When the etch step (*Cl)(*O)(*OH)2AlCl2 → the surface without it + AlCl3(g) (AlCl3 leaving; once the site has reacted with 3 HCl) on bare amorphous Al2O3 (at the Al that starts bonded to O at 1.87, O at 1.94, O at 1.99, Cl at 2.25, Cl at 2.35 and Cl at 2.43 Å, whose 1.94 Å bond breaks, whose 1.87 Å bond breaks, whose 1.99 Å bond breaks, 1.11 nm² cell) is calculated with r2SCAN+rVV10 (remark: one patch of a glass that a learned potential made), the change in the cell's outward dipole (after the step, with any gaseous product gone, from the surface before the step) is 0.81 e Å.